We ran r2SCAN on trigonal SrBa3Te2O9 (P-3m1) and found that its reflectivity at 450 nm is 8 %, its reflectivity at 550 nm is 7 %, its reflectivity at 633 nm is 19 % and its reflectivity at 650 nm is 22 %.